Calculated properties

α-cristobalite SiO₂(101) surface with 4.9 single silanol groups per nm², band of the umbrella of CH3 bonded to C (one mode per cell) at the reacting site after the step O-H* + Si(nPr)Cl3 → O-Si(nPr)Cl2* + HCl, cell area 1.6 nm² | rev-vdW-DF2 (remark: such values missed their lab check in r2SCAN+rVV10; the product may have lower forms) | band position (harmonic approximation): 1359 cm⁻¹